First-principles data

Within r2SCANh, KNbO3 (Pm-3m) is found to have a calculated least direct gap of 3.41 eV.